Simulation summary

Formula  Space group  Functional  Result
SnPtS4  C2/m  HSE06@PBE  computed smallest direct gap 1.977 eV
Ba2ZrTiS6  P-3m1  PET-OMAD-S (machine-learned potential)  formation energy -1.78 eV per atom